Calculated properties

HSE12s run on MgPd5Al4 (P4/mmm, No. 123) finished: density of states within about 0.2 eV of the Fermi level = 0.274 states/eV per atom
r2SCAN meta-GGA run on Ti3Co3NiPtAl2 (Cm), -1.2% uniaxial strain along [010] finished: density of states within about 0.2 eV of the Fermi level = 0.621 states/eV per atom, spin polarisation near the Fermi level = 7.57 %, largest spin moment on one atom = 1.477 μB, energy relative to the unstrained cell = 0.826 meV/atom, uniaxial stress, positive in tension = -0.705 GPa